Simulation summary

With r2SCAN+rVV10, we obtain for BaSm2O4 (space group Pnma) a mass per unit volume of 7.28 g/cm³ and an E$_{compound}$ − E$_{competing}$ phases of -38 meV atom⁻¹. With r2SCAN+rVV10, we obtain for tetragonal Br$_{2}$Tl (space group I4$_{1}$/a) a mass per unit volume of 5.73 g/cm³ and an atomisation energy per atom of 2.48 eV atom⁻¹. Calculations on Na4CaO3 (space group P-1) with r2SCAN yield a mass per unit volume of 2.42 g/cm³, an E$_{compound}$ − E$_{competing}$ phases of 80 meV atom⁻¹ and an atomisation energy per atom of 3.61 eV atom⁻¹. Calculations on monoclinic titania (TiO$_{2}$) (space group C2/m) with r2SCAN yield a mass per unit volume of 3.38 g/cm³, an E$_{compound}$ − E$_{competing}$ phases of 65 meV atom⁻¹ and an atomisation energy per atom of 6.72 eV atom⁻¹. When TiO2 (phase not stated) is measured, the cohesive energy is 1916 kJ/mol (atomization enthalpy from thermochemical formation enthalpies). When TiO2 (rutile, P42/mnm) is measured, the density is 4.25 g/cm³ (synthetic). Calculations on rhombohedral F$_{3}$LiMn (space group R3m) with r2SCAN+U yield a mass per unit volume of 3.44 g/cm³ and an E$_{compound}$ − E$_{competing}$ phases of 79 meV atom⁻¹. Calculations on LiGdCl4 (space group I41/a) with r2SCAN+rVV10 yield a mass per unit volume of 3.75 g/cm³, an E$_{compound}$ − E$_{competing}$ phases of 10 meV atom⁻¹ and an atomisation energy per atom of 4.35 eV atom⁻¹. Calculations on cubic GaSnTa$_{6}$ (space group Pm$\bar{3}$) with PBE yield a mass per unit volume of 14.54 g/cm³, an atomisation energy per atom of 6.87 eV atom⁻¹ and a total DOS at the Fermi energy of 1.60 per eV per atom. Calculations on CsH4BO4 (space group I-4) with PBE yield a mass per unit volume of 2.75 g/cm³, an E$_{compound}$ − E$_{competing}$ phases of 20 meV atom⁻¹ and an atomisation energy per atom of 4.37 eV atom⁻¹.